DFT results

According to r2SCAN with HSE06 band edges, the Re_Ga defect in GaP (Δμ_i = 0 for all elements, relative to the elemental phases) (remark: not checked against measurements) has a midgap formation energy of 2.37 eV and a favoured charge state with the Fermi energy at the middle of the band gap of 0.00 e.

At the HSE06 hybrid DFT level, the Li_Ga defect in corundum-type Ga₂O₃ (Δμ_i = 0 for all elements, relative to the elemental phases) (remark: not checked against measurements) shows a midgap formation energy of 2.51 eV, a favoured charge state with the Fermi energy at the middle of the band gap of -2 e, a ΔE_f(q = +3) with the Fermi energy at the VBM of 2.15 eV, a ΔE_f(q = 0) with the Fermi energy at the VBM of 4.26 eV and a ΔE_f(q = -2) with the Fermi energy at the VBM of 7.15 eV.